Calculated properties

orthorhombic Au7PtTi in Imm2, #44 by HISS => density of states N(E) averaged over approximately EF ± 0.4 eV 0.415 states/eV per atom
Cu2SnS2Se in Cmc21 by PET-OMat-S (machine-learned potential) => average volume per atom 22 Å³ per atom
orthorhombic Rb2TeSe2 in Cmc21, #36 by DFT-PBEsol => formation energy per atom -0.8 eV per atom
orthorhombic LaSeCl (100) surface in Pnma, #62, 18.8 Å thick film by r2SCAN+SOC => theoretical Eg 1.5 eV
trigonal Ga2In2PSb3 (11-20) surface in P3m1, #156, 4.3 Å thick film by r2SCAN+D3(BJ)-ATM => electron affinity χ 3.7 eV
monoclinic WCaO4 in P2/c, #13, neutral vacancy on the tungsten sublattice, 24-atom simulation cell by DFT-HSE06 => theoretical largest energy gap near the Fermi level 4.298 eV, theoretical highest occupied to lowest unoccupied eigenvalue gap 4.298 eV
rhombohedral RbBrF2 (11-20) surface in R-3m, #166, 4.6 Å thick film by HSE12s => theoretical minimum direct band gap 5.431 eV
monoclinic In3AgAu6 (001) surface in P21/m, #11, 10.1 Å thick film by r2SCAN+SOC => density of states N(E) averaged over approximately EF ± 0.2 eV 0.309 states/eV per atom
orthorhombic Si5Ge3Sn2 in Imm2, #44, neutral vacancy on the silicon sublattice (site 1 of 5), 30-atom simulation cell by rMS-RPBEl => theoretical highest occupied to lowest unoccupied eigenvalue gap 0.000 eV
phi-AgIn2 in I4/mcm, Hf substituting for In, 1 in 16 by DFT (LDA) (remark: doubtful: it includes the strain energy of another functional's geometry) => ΔE_sub 0.5 eV
Hf2In4Ga in P4/mbm, neutral Ga vacancy, 28-atom cell by DFT-r2SCAN => R at 589 nm 53.65 %, 589 nm refractive index 3.292, 589 nm extinction coefficient 3.161, 193 nm refractive index 0.984, 193 nm extinction coefficient 2.549
rhombohedral ZrCrCN in R3m, #160 by PBEsol+DMFT (remark: not the ground state) => long-time d-shell moment in the paramagnet (maximum over sites) 2.348 μB, max. d-shell μ_inst 2.781 μB